Computed values

compound, case, method, remark, shortest bond from adsorbate N to surface Zr [Å], "shortest hydrogen bond (N-H···O, from the adsorbate's H to the acceptor) [Å]", largest change in N-H bond length on adsorption [Å]
NH3 adsorbed on bare monoclinic ZrO2(001), "coverage 0.93 per nm², intact", r2SCAN+rVV10, "the surface is metastable, as it has a lower form", 2.39, 2.15, 0.010